DFT results

S2Se4V3, 2D slab | PW91 | density of states within about 0.2 eV of the Fermi level: 0.587 states/eV per atom | spin polarisation near the Fermi level: -6.74 % | largest spin moment on one atom: 0.394 μB
monoclinic Au3KS2 in C2/m | PET-MAD-S 1.6 (machine-learned potential) | formation energy: -0.41 eV/atom
orthorhombic ordered Nb0.75Ta0.25O2 in Cmmm, constrained to the Nb3VO8 lattice | GGA-PBEsol | density of states within about 0.4 eV of the Fermi level: 0.482 states/eV per atom
Ag3Pt in Pm-3m | revPBE (remark: doubtful) | density of states within about 0.2 eV of the Fermi level: 0.283 states/eV per atom
rhombohedral ordered Hf0.75Ti0.25W2 in R3m | PET-OMat-S (machine-learned potential) | volume: 18.2 Å³/atom
rhombohedral Bi2FeMnO6 in R3, +2% isotropic strain within the (0001) plane | LDA | density of states within about 0.2 eV of the Fermi level: 0.416 states/eV per atom | spin polarisation near the Fermi level: -97.22 % | largest spin moment on one atom: 3.497 μB
rhombohedral AsBiFe2O6 in R3, nonmagnetic calculation | PBE+U | density of states within about 0.2 eV of the Fermi level: 0.461 states/eV per atom
Sb2SeTe2, 2D slab, uniaxial strain εxx = -1%, x ∥ shortest lattice vector | MACE-MPA-0 (machine-learned potential) (remark: without LO-TO splitting) | highest zone-center phonon: 189 cm-1